Simulation summary

Calculations on monoclinic Sc₈RhZn₂ in C2/m with r2SCAN yield a total magnetic moment per atom of 0.13 μ_B/atom.